According to r²SCAN, orthorhombic GaZnCaSr in Amm2 has a real permittivity ε′ at 633 nm of -7.7 and an imaginary part of the relative permittivity at 633 nm of 9.7.
At the r²SCAN level, tetragonal Zn4AuHf5 in P4/mmm shows an elastic tensor component C11 of 159 GPa, an elastic tensor component C12 of 109 GPa, an elastic tensor component C13 of 122 GPa, an elastic tensor component C33 of 155 GPa, an elastic tensor component C44 of 79.8 GPa and an elastic tensor component C66 of 71.8 GPa.
At the r2SCAN+U level, triclinic V2NiO6 shows a calculated volume deformation potential of the minimum direct band gap of 3.50 eV, a d(log moment)/d(log volume) of -0.09 and a B of 105 GPa.
At the r²SCAN level, orthorhombic SiS2 in Pna2_1 shows an elastic tensor component C44 of 33.6 GPa, an elastic tensor component C55 of 14.9 GPa and an elastic tensor component C66 of 33.5 GPa.
According to r²SCAN, tetragonal In10ZnAgS16 in P-4m2 has a bulk modulus B of 69 GPa.
At the r2SCAN+rVV10 level, the 151Eu Mössbauer spectrum of Cs3Eu2Cl9 in P-3m1 shows an isomer shift at Eu nuclei (EuF3 standard) of 0.8 mm/s.
According to r²SCAN, orthorhombic BaLiClF2 in Cmcm has a m_h* (∥ c) of 1.5 mₑ.
According to r²SCAN, Chevrel-phase Mo6TmS8 has a bulk modulus B of 98 GPa.